Computed values

* ordered Ba₀.₅Ca₀.₅Ag (Pmma, #51): DFT (r2SCAN) mean atomic volume 31.7 Å3/atom
* Pd₅SiSn (P4/mmm, #123): DFT (r2SCAN) shear modulus 66 GPa, tensile modulus 176 GPa
* Hf₃In₃Pd₂ (P6̄2m, #189), (101̄0) surface plane: PET-MAD, on structures that it relaxed and DFT didn't (remark: on (10−10), with the saddle 1.18 eV below the gas) dissociative adsorption barrier of gas-phase CO (MLIP, on MLIP-relaxed structures) 0.00 eV
* BLuRh₃ (Pm3̄m, #221): r2SCAN+rVV10 (remark: the magnetic order is undecided) largest atom-resolved magnetic moment 0.14 Bohr magnetons, spontaneous magnetization 0.07 T, Fermi-level spin polarization magnitude 6 %, min(E_non-FM) − EFM 2 meV per magnetic atom
* PtGeS (Pca21): hybrid DFT (HSE06) computed minimum direct band gap 2.00 eV, computed band-gap energy (incl. SOC) 1.45 eV, density ρ 9.83 g/cc, E_hull (compound itself excluded from the hull) -172 meV/atom
* SrNiAl4 (Cmcm), (150) surface, no spin: DFT (r2SCAN) workfunction 3.52 eV
* TbCdSn2 (P4/mmm): DFT (r2SCAN) (remark: 4f levels left out) computed band gap 0.00 eV
* Br₂₄H₃₂N₈SnTe₃ (Pm3̄m, #221): HSE06+D3 E_form -0.58 eV atom⁻¹